CdEuPb (P63mc) was studied in DFT (r2SCAN), where its log moment slope with log volume equals -0.01 and its hydrostatic bulk modulus equals 40.0 GPa.
AuSiSr2 (P21/m) was studied in DFT (r2SCAN), where its states at Fermi level with spin-orbit coupling equals 0.53 per eV per atom.
Within DFT (r2SCAN), Ga3N3Sc4Ti2 (C2/c) is found to have a nearest neighbours (Ti–N) of 2.08 Å, a nearest neighbours (Sc–N) of 2.22 Å and a nearest neighbours (Ga–Ga) of 2.69 Å.
Within DFT (r2SCAN), MnSc3Se6 (R3) is found to have an elastic constant (C11) of 90.7 GPa, an elastic constant (C12) of 57.4 GPa, an elastic constant (C13) of 50.8 GPa, an elastic constant (C33) of 104 GPa, an elastic constant (C44) of 15.5 GPa and an elastic constant (C14) of 2.7 GPa.
BrCl5Li6 (C2/m) was studied in DFT (r2SCAN), where its mean electron mass equals 0.47 electron masses.
Within DFT (r2SCAN), NbNiTa (Fmmm) is found to have a bulk modulus of 218 GPa.
Within r2SCAN+rVV10, AgCl6InRb2 (R-3) is found to have an electrons per atom (filled shells, In 5p) of 1.4, an electrons per atom (filled shells, Cl 3p) of 5.6 and a band centre from the valence band top (filled shells, Cl 3p) of -2.34 eV.
Ce2N6NpU (P21/c) was studied in DFT (r2SCAN), where its sizes of spin moments (with spin-orbit coupling, Ce) equals 0.76 μB, its sizes of spin moments (with spin-orbit coupling, Np) equals 1.11 μB and its net spin moment (with spin-orbit coupling) equals 2.86 μB per formula unit.
Ag2BaIn2Mg2 (R-3m) was studied in DFT (r2SCAN), where its resistivity times mean free path along worst axis equals 67.7 ×10⁻¹⁶ Ω m².
Sr12Au5In (Immm) was studied in DFT (r2SCAN), where its nearest neighbours (Au–Au) equals 2.96 Å, its nearest neighbours (Sr–Au) equals 3.15 Å and its nearest neighbours (Sr–In) equals 3.66 Å.
Zr2NbMn9 (R-3m) was studied in DFT (r2SCAN), where its nearest neighbours (Mn–Mn) equals 2.50 Å, its nearest neighbours (Zr–Mn) equals 2.90 Å and its nearest neighbours (Nb–Mn) equals 2.98 Å.
RhSe (Cmcm) was studied in r2SCAN+rVV10, where its wavelength (dip in reflectance) equals 640 nm and its reflectance (dip in reflectance) equals 34 %.
Within DFT (r2SCAN), Ag5Au6 (C2/m) is found to have a states at Fermi level with spin-orbit coupling of 0.27 per eV per atom.
AuHfNb (P4/nmm) was studied in DFT (r2SCAN), where its colour CIELAB (L*) equals 76, its colour CIELAB (a*) equals -1, its colour CIELAB (b*) equals -2 and its colour CIELAB (C*) equals 3.
RuOF (P41212) was studied in hybrid DFT (HSE06), where its computed band gap equals 0.00 eV.
Within r2SCAN+rVV10, PdPmSb (F-43m) (remark: 4f levels left out) is found to have an energy above hull of 0.0 meV/atom, a density of 8.41 g/cm³ and a formation energy with spin-orbit coupling of -1.233 eV/atom.